First-principles data

formula	space group	system	functional	result
Au3GaSbBi	P21/m	-	MACE-MPA-0 (machine-learned potential)	softest optical mode frequency at q = 0 (negative if unstable) 20.90 cm-1
SrMn2N3	Cmcm	-2.25% biaxial strain in the (010) plane	GGA-PBEsol	electronic DOS in a window of about ±0.4 eV centered on the Fermi energy 0.618 states/eV per atom; energy relative to the unstrained structure 10.38 meV atom⁻¹; average of the two in-plane principal stresses (tension taken as positive) -4.459 GPa